DFT results

Within r2SCAN+rVV10, tetragonal BiIn₂Sb [I4̄2d, #122] is found to have a density of 6.42 g/cm³, an energy above competing phases of 2 meV/atom, a cohesive energy of 2.78 eV/atom and a states at Fermi level of 0.00 per eV per atom.
Within r2SCAN, from the Fermi surface, orthorhombic CGaZr₃ [Cmcm, #63] is found to have a mean plasma frequency of 3.75 eV.
Within anisotropic Eliashberg theory in r2SCAN, orthorhombic C₂NTi₃ [Immm, #71] is found to have a superconducting temperature by anisotropic Eliashberg theory in r2SCAN, with any correction for spin-orbit coupling of 0.6 K.
trigonal O₂Ti [P3̄m1, #164] was studied in r²SCAN, where its electronic permittivity by r2SCAN equals 5.07. When O2Ti (rutile, P42/mnm) is measured, the electronic permittivity is 7.3 (square of refractive index).
Within r²SCAN, the (110) surface of YMgSn [I4/mmm] is found to have a surface energy of 0.99 J/m².
rhombohedral O₁₂Tl₆W [R3̄, #148] was studied in r2SCAN+rVV10, where its net moment equals 0.00 μB per atom.
Within r2SCAN+U, monoclinic Ni₄O₁₂Sb₂Zn₃ [C2/c, #15] is found to have a density of 6.19 g/cm³ and an energy above competing phases of -16 meV/atom.
alpha-GaO₄P was studied in r²SCAN, where its net moment equals 0.00 μB per atom.
Lu4IrCd [F-43m] was studied in r²SCAN, where its net moment equals 0.00 μB per atom.
Within r²SCAN, Li5NbO5 [C2/m] is found to have a volume of 9.7 Å³ per atom.
Within HSE, ZnInAlO4 [Cmcm] is found to have a calculated band gap of 3.35 eV.
Within r²SCAN, tetragonal As₂Ca₂Mg₂O [I4/mmm, #139] is found to have a net moment of 0.00 μB per atom.